Compound	Space group	System	Functional	Remark	Result
ordered Ga1.5Al0.5O3	No. 8	-	SevenNet-0 (machine-learned potential)	-	volume 10.6 Å³/atom
monoclinic HfO2	P21/c	+2.4% uniaxial strain along [010], other dimensions held	GGA-PBE	doubtful	energy relative to the unstrained cell 7.751 meV/atom
BaEuNi4P4	C2/m	+2.4% biaxial strain in the (100) plane, other dimensions held	GGA-PBEsol	-	largest spin moment on one atom 6.514 μB; energy relative to the unstrained cell 11.67 meV/atom; mean in-plane stress, positive in tension 4.717 GPa
Au3TaS2Te2	Cmm2	-1.6% biaxial strain in the (010) plane	GGA-PBE	-	electron effective mass 0.24 m_e